Calculated properties

- cubic Sr2TiHfO6 (space group Fm-3m, No. 225): SevenNet-l3i5 (machine-learned potential) E_form -3.25 eV per atom
- K2AuScCl6 (space group Fm-3m): LAK (remark: doubtful: it includes the strain energy of another functional's geometry) E_form -1.94 eV per atom